DFT results

At the GGA-PBEsol level, Ti2HgBr4 [C2/m] shows a Debye temperature from elastic wave velocities of 147.8 K.
At the r²SCAN level, monoclinic ordered W0.25Mo0.75P1.5Sb0.5 [Cm] shows a Debye temperature from elastic wave velocities of 495.4 K.